Computed values

ωB97X-D3(BJ) run on gaseous PH2(SH)⁺, doublet, cation of: (sulfanyl)phosphine finished: zero-point energy = 0.744 eV, lowest harmonic wavenumber = 378 cm-1, highest harmonic wavenumber = 2699 cm-1